Computed values

With PBE0-D3(BJ), we obtain for gaseous BeEt2 a Be-C bond distance, center to ligand of 1.688 Å, an IAO charge on the central Be of 1.39 e and a QTAIM charge on the central Be of 1.69 e.

With ωB97X-D3(BJ), we obtain for gaseous BeMe⁻ (singlet, anion of: methylberyllium) a Be–C distance of 1.742 Å.

Calculations on gaseous BeMe⁺ (singlet, cation of: methylberyllium) with ωB97X-D3(BJ) yield a Be–C distance of 1.655 Å.